displacement of H2O from [Rh(NH3)5(H2O)]³⁺ by NH3 to form [Rh(NH3)6]³⁺ in aqueous solution by r²SCAN-D4/SMD//B3LYP-D4 with 12 explicit outer waters (remark: the same calculation in ωB97M-V/SMD missed its lab check; the method's mean absolute error on like measurements is 2.9 log units) -> lg K for complex formation at 25 °C 6.1
the aqueous equilibrium [Co(C2H4NO2)(H2O)4]²⁺ + C2H4NO2⁻ ⇌ [Co(C2H4NO2)2(H2O)2]⁺ + 2 H2O, ligand, in any protonation state: glycinate by PBE0-D3(BJ)/SMD//B3LYP-D4 with no outer waters (remark: the same calculation in ωB97M-V/SMD missed its lab check; the method's mean absolute error on like measurements is 10.0 log units) -> lg K for complex formation at 25 °C 25.1